Calculated properties

* ordered K0.5Li0.5Te (P63/mmc), at 2 gigapascals: GGA-PBE (remark: without LO-TO splitting) maximum zone-center phonon frequency (no LO-TO splitting) 203 cm⁻¹
* GaLiO2 (Pna21), -1% biaxial strain parallel to (010): GGA-PBE largest Li–ligand distance in the first coordination shell 2.001 Å, lattice strain Δd/d0 of the (010) planes 0.874 %
* CuAu-ordered Ga0.5Al0.5N, shear strain of +3% between the [110] and [001] directions: SevenNet-0 (machine-learned potential) total energy per atom referenced to zero strain 4.455 meV per atom, shear stress component 4.257 GPa
* CdO2Sn (P4/nmm), at 4.5 gigapascals: PET-OMat-S (machine-learned potential) mean atomic volume 19.1 Å³/atom
* WMo2N3 (C2/m), -2.4% uniaxial strain along [001]: GGA-PBEsol DOS near EF (about ±0.4 eV) 0.436 states/eV per atom, total energy per atom referenced to zero strain 12.47 meV per atom, uniaxial stress (+ tensile, − compressive) -17.04 GPa
* GaAl3As4 (Cm): LDA computed energy gap 1.02 eV; vs experiment: Ga0.25Al0.75As (alloy, F-43m): band gap 2.0 eV (300 K, indirect, Schottky barrier photoresponse)
* CsF6GeRb (P3m1): SevenNet-l3i5 (machine-learned potential) mean atomic volume 18.9 Å³/atom
* Ge6HfSi5 (C2): GGA-PBEsol lowest zone-centre optic mode frequency (negative when imaginary) 46.48 cm⁻¹